{"formula": "amorphous SiO2 with 4.1 × 10¹⁴ OH groups/cm²", "case": "reaction O-H* + O-SnMe(NMe2)2* → (O)2SnMe(NMe2)* + HNMe2 (later ligand exchange; following O-H* + SnMe(NMe2)3 → O-SnMe(NMe2)2* + HNMe2; the grafted Sn is bonded to one O of the surface), 1.45 nm² supercell", "xc": "r²SCAN+rVV10", "remark": "this method missed its lab check on barriers; a higher saddle may lie on the way; one patch of a glass that a learned potential made", "Ea [eV]": 0.43, "reverse barrier from the adsorbed products [eV]": 0.91, "effective barrier with desorption included (largest climb from any state to a later one along the reaction path) [eV]": 1.08}
{"formula": "β-Si3N4(0001) slab capped with 6.0 NH2/nm² and 6.0 NH/nm²", "case": "etch step (*N)GeF3 + HF(g) → *NH + GeF4(g) (HF breaking the last Ge-N back bond; once the site has reacted with 2 HF; Ge in place of the reacting Si atom; the site also has a dative bond to *NH; the site also has a dative bond to *NH2), 1.50 nm² surface cell", "xc": "HSE06-D3(BJ)//r²SCAN+rVV10", "remark": "r2SCAN+rVV10 missed its lab check on barriers; a higher saddle may lie on the way; other bonds change too; the reference surface relaxed to a lower form", "activation energy Ea with respect to the adsorbed reactant state [eV]": 1.73, "transition-state energy relative to the separated reactants [eV]": 1.09}
{"formula": "otherwise H-covered Ge(001)-2×1", "case": "reaction F* + H* → HF(g) (recombinative desorption) at facing atoms of two dimer rows (Ge-F and Ge-H), 2.56 nm² cell", "xc": "rev-vdW-DF2//r²SCAN+rVV10", "remark": "r2SCAN+rVV10 missed its lab check on barriers; a state with two lone dangling bonds may have a lower, spin-polarized form", "activation energy Ea [eV]": 1.78, "reverse barrier from the adsorbed products [eV]": 0.38, "overall reaction barrier, maximum energy rise from any state to a subsequent state, including product desorption [eV]": 1.86}